Simulation summary

| formula | case | theory | remark | result |
|---|---|---|---|---|
| α-cristobalite SiO$_{2}$(101) at a single-silanol coverage of 4.9 groups/nm² | etch step (*O)SiF3 + MeOH(g) → *OH + SiF3(OCH3)(g) (MeOH breaking the last Si-O back bond; once the site has reacted with 2 HF), in-plane cell area of 1.63 nm² | RPBE//r2SCAN+rVV10 | r2SCAN+rVV10 missed its lab check on barriers; a higher saddle may lie on the way; the saddle covers only a later part of the step; the saddle covers only part of the step | backward barrier from the surface-bound products 1.68 eV |
| 2×1 reconstruction of the clean Si(001) surface | reaction BH3(g) → BH2* + H* (dissociative adsorption; BH2 goes to the Ge atom and H to the Si atom) at the two atoms of one dimer (bare Si and bare Ge), surface supercell of 2.36 nm² | RPBE//r2SCAN+rVV10 | r2SCAN+rVV10 missed its lab check on barriers; other bonds change too | reverse reaction barrier 0.17 eV |
| Si(110) with a single fluorine atom chemisorbed on each first-layer silicon atom | etch step (*Si)SiF3 → *SiF + SiF2(g) (SiF2 leaving; once the site has reacted with 2 F2), in-plane cell area of 1.25 nm² | HSE06-D3(BJ)//r2SCAN+rVV10 | r2SCAN+rVV10 missed its lab check on barriers; may include the relief of strain in an etched pit | backward barrier from the surface-bound products 0.65 eV |
| Ge dangling bond with three Ge back-bonds in the near-interface region of Ge(001) covered by GeO$_{2}$ | 1.5 Å into the Ge from interface 2, total charge 0, reaction: Ge-H → bare Ge + H in a nearby bond | hybrid DFT (HSE06) | one path at one site in one model; may include a change elsewhere in the stack; more than one step, with one saddle converged; the products have a lower arrangement; not checked against measurements | activation energy of the reverse reaction 0.50 eV |
| missing O atom near the interface of amorphous SiO$_{2}$ with amorphous InGaZnO$_{4}$, atomistic model 2 | 6.4 Å into the amorphous InGaZnO4 from interface 2, total charge 0, reaction: the O vacancy + H2 → 2 H on its cations | HISS | one path at one site in one model; an end point may not be fully relaxed; more than one step, with one saddle converged; not checked against measurements | activation energy of the reverse reaction 1.17 eV |
| near-interface regular In–O bond, a-Al$_{2}$O$_{3}$ on a-InGaZnO$_{4}$ | 3.3 Å into the amorphous InGaZnO4 from interface 2, total charge 0, reaction: In-O + HF → In-F + H-O | hybrid DFT (HSE06) | one path at one site in one model; a higher saddle may be missing; more than one step, with one saddle converged; not checked against measurements | activation energy of the reverse reaction 0.75 eV |
| hydrogen-covered GaN(0001) | reaction Ga(CH3)3(g) + H* → Ga(CH3)2* + CH4(g) (exchange with a surface group; the molecule's C atom bonds to the surface group's H atom, and the rest of the molecule stays on the surface) at a surface Ga atom, H on 3 of every 4 surface atoms, 1.05 nm² slab cell | rev-vdW-DF2//r2SCAN+rVV10 | not checked against measurements; other bonds change too; the product isn't quite the equation's | backward barrier from the adsorbed products 0.94 eV |
| Ge(100)-(2×1) with one OH and one H per dimer, all OH on the same side of the dimer row | reaction O-H* + SiH3(NiPr2) → O-SiH3* + HNiPr2 (first ligand exchange), surface supercell of 1.28 nm² | rev-vdW-DF2//r2SCAN+rVV10 | r2SCAN+rVV10 missed its lab check on barriers; a higher saddle may lie on the way; the by-product is still bonded | backward barrier from the adsorbed products 0.25 eV |
| near-interfacial oxygen vacancy in the SiO$_{2}$/Si(001) system | 0.0 Å into the Si from interface 1, total charge 0, reaction: Si-Si + HF → Si-F + H-Si | HISS | one path at one site in one model; an end point may not be fully relaxed; more than one step, with one saddle converged; the path dips below its end; not checked against measurements | activation energy of the reverse reaction 1.81 eV |
| hydroxylated monoclinic HfO2(-111), with 2.3 terminal OH and 2.3 bridging OH per nm² | reaction O-H* + SiH2(NEt2)2 → O-SiH2(NEt2)* + HNEt2 (first ligand exchange), 1.31 nm² cell | rev-vdW-DF2//r2SCAN+rVV10 | r2SCAN+rVV10 missed its lab check on barriers; a barrierless path may exist; a higher saddle may lie on the way; a lower path may exist; the by-product is still bonded; the reference surface relaxed to a lower form | backward barrier from the adsorbed products 0.23 eV |
| three-Ga-backed N dangling-bond trap near the Al$_{2}$O$_{3}$-on-GaN(0001) interface | 1.1 Å into the GaN from interface 2, the N face, (000-1), of GaN against Al2O3, total charge 0, reaction: N• + H2 → N-H + H | hybrid DFT (HSE06) | one path at one site in one model; the released atom ends up bonded, not free; a doubtful saddle; no saddle lies above both ends; not checked against measurements | activation energy of the reverse reaction 0.84 eV |
| 4H-SiC(0001) surface with each topmost Si atom capped by one OH | etch step (*C)3Si(OH) + H2O(g) → (*C)2Si(OH)2 + *CH (H2O breaking the Si-C back bond), in-plane cell area of 0.98 nm² | r2SCAN+rVV10 | this method missed its lab check on barriers; a higher saddle may lie on the way; on the hexagonally stacked one of this polytype's two terraces; the saddle covers only a later part of the step; the saddle covers only part of the step | activation energy of the reverse reaction 1.15 eV |